Calculated properties

We ran B3LYP-D4/C-PCM with no outer waters on [Ti(CH₃O₃S)(OH)₃(H₂O)₂] in aqueous solution (distorted octahedral, singlet, ligand bound by 1 sulfuryl O; ligand, in any protonation state: methanesulfonate) and found that its bond length from Ti to the ligand's sulfuryl O is 2.106 Å, its shortest distance from Ti to a coordinated hydroxide oxygen is 1.816 Å, its longest Ti–O(hydroxo) distance is 1.837 Å, its shortest titanium–water bond length is 2.211 Å and its max. titanium–water bond length r(Ti–O_w) is 2.227 Å.